Calculated properties

compound, space group, system, functional, V/N [A^3/atom]
GaAlP₂, #115, -2.4% (110) biaxial strain, DFT-LDA, 19.5
Ba2Ag3Ga, Pmm2, -, r2SCAN meta-GGA, 29.3